Simulation summary

crystal  symmetry  case  method  remark  result
one Na atom on free-standing monolayer 1T-ZrS2 with two S vacancies, one in each face and as close as they can be  -  -  HSE06+rVV10 on r2SCAN+rVV10 geometries  the same calculation in r2SCAN+rVV10 missed its lab check; the empty opening is metastable; a site away from the opening is lower  binding energy (at its deepest site, against the free atom, positive if bound) 2.32 eV; energy relative to an adatom on the pristine sheet (at its deepest site) 0.13 eV
Fe adatom on free-standing 1L 1H-WSe₂ with a WSe6 nanopore (one W and all six Se bonded to it absent)  -  -  r2SCAN+rVV10  this method missed its lab check; the empty opening is metastable  binding energy (at its deepest site, against the free atom, positive if bound) 5.38 eV; energy relative to bulk Fe (at its deepest site) -0.50 eV; energy relative to an adatom on the pristine sheet (at its deepest site) -4.10 eV
single Bi adatom on a free-standing pristine GaSe monolayer  -  -  RPBE on r2SCAN+rVV10 geometries  the same calculation in r2SCAN+rVV10 missed its lab check  binding energy (at its deepest site, against the free atom, positive if bound) -0.08 eV; energy relative to the free atom (at the transition state for passing through) 2.70 eV
one Ca atom on free-standing pristine monolayer 1H-MoTe2  -  -  HSE06+rVV10 on r2SCAN+rVV10 geometries  the same calculation in r2SCAN+rVV10 missed its lab check  binding energy (at its deepest site, against the free atom, positive if bound) 1.39 eV; energy relative to the free atom (at the transition state for passing through) 0.26 eV
single Rh atom on unsupported pristine monolayer hexagonal BN at 6% equibiaxial tensile strain  -  -  RPBE on r2SCAN+rVV10 geometries  the same calculation in r2SCAN+rVV10 missed its lab check  binding energy (at its deepest site, against the free atom, positive if bound) 1.06 eV; energy relative to the free atom (at the transition state for passing through) 2.90 eV
Cu  #225  substitutional In-Rh pair (both on Cu sites), periodic simulation cell of 108 sites  RPBE on rescaled r2SCAN geometries  the same calculation in r2SCAN missed its lab check on indium's pairs in Cu and Ag  binding energy (of the most stable configuration found, positive if they attract) 0.160 eV
one Ti atom on substrate-free monolayer 1H-MoS₂ with one vacant Mo site  -  -  rev-vdW-DF2 on r2SCAN+rVV10 geometries  the same calculation in r2SCAN+rVV10 missed its lab check  binding energy (at its deepest site, against the free atom, positive if bound) 12.60 eV; energy relative to an adatom on the pristine sheet (at its deepest site) -9.88 eV
Hf adatom on suspended graphene with a double vacancy in which 4 of the edge carbons are substituted by N  -  -  r2SCAN+rVV10  this method missed its lab check  binding energy (at its deepest site, against the free atom, positive if bound) 9.51 eV; energy relative to the free atom (at the transition state for passing through) -8.16 eV; energy relative to bulk Hf (at its deepest site) -2.83 eV; energy relative to bulk Hf (at the transition state for passing through) -1.47 eV; energy relative to an adatom on the pristine sheet (at its deepest site) -7.88 eV; energy relative to an adatom on the pristine sheet (at the transition state for passing through) -6.52 eV
isolated Pd atom on substrate-free 1T-PtS₂ single layer with a cross-layer S vacancy pair on nearest-neighbour top and bottom sites  -  -  HSE06+rVV10 on r2SCAN+rVV10 geometries  the same calculation in r2SCAN+rVV10 missed its lab check; the empty opening is metastable  binding energy (at its deepest site, against the free atom, positive if bound) 4.21 eV; energy relative to the free atom (at the transition state for passing through) -1.65 eV; energy relative to an adatom on the pristine sheet (at its deepest site) -2.09 eV; energy relative to an adatom on the pristine sheet (at the transition state for passing through) 0.48 eV
one Sr atom on free-standing pristine monolayer 1T-ZrS2  -  -  RPBE on r2SCAN+rVV10 geometries  the same calculation in r2SCAN+rVV10 missed its lab check  binding energy (at its deepest site, against the free atom, positive if bound) 3.36 eV
one Ni adatom on freestanding intact graphene with the in-plane lattice expanded by 2% biaxially  -  -  r2SCAN+rVV10  this method missed its lab check  binding energy (at its deepest site, against the free atom, positive if bound) 1.43 eV; energy relative to the free atom (at the transition state for passing through) 5.44 eV; energy relative to bulk Ni (at its deepest site) 3.42 eV; energy relative to bulk Ni (at the transition state for passing through) 10.28 eV
one Mo atom on free-standing graphene with a four-atom vacancy (one C plus its three nearest neighbours removed) whose 6 rim atoms each carry one H  -  -  r2SCAN+rVV10  this method missed its lab check; a lower state that displaces an atom of the sheet isn't counted  binding energy (at its deepest site, against the free atom, positive if bound) 1.55 eV; energy relative to bulk Mo (at its deepest site) 4.44 eV; energy relative to an adatom on the pristine sheet (at its deepest site) -1.26 eV
individual Al atom on a free-standing 1H-MoSe₂ monolayer in which O occupies one Se site of the upper Se plane  -  -  HSE06+rVV10 on r2SCAN+rVV10 geometries  the same calculation in r2SCAN+rVV10 missed its lab check  binding energy (at its deepest site, against the free atom, positive if bound) 2.54 eV; energy relative to the free atom (at the transition state for passing through) 0.12 eV; energy relative to an adatom on the pristine sheet (at its deepest site) -1.05 eV; energy relative to an adatom on the pristine sheet (at the transition state for passing through) 1.60 eV
isolated Ti atom on substrate-free 1T-HfS₂ single layer with a cross-layer S vacancy pair on nearest-neighbour top and bottom sites  -  -  r2SCAN+rVV10  this method missed its lab check  binding energy (at its deepest site, against the free atom, positive if bound) 4.63 eV; energy relative to bulk Ti (at its deepest site) 0.24 eV; energy relative to an adatom on the pristine sheet (at its deepest site) -0.54 eV
Al  #225  B-O interstitial pair, periodic simulation cell of 108 sites  r2SCAN  not checked against measurements  binding energy (of the most stable configuration found, positive if they attract) 0.202 eV
Li adatom on free-standing 1L 1H-MoSe₂ with a MoSe6 nanopore (one Mo and all six Se bonded to it absent)  -  -  r2SCAN+rVV10  this method missed its lab check; the empty opening is metastable  binding energy (at its deepest site, against the free atom, positive if bound) 3.27 eV; energy relative to bulk Li (at its deepest site) -1.65 eV; energy relative to an adatom on the pristine sheet (at its deepest site) -1.67 eV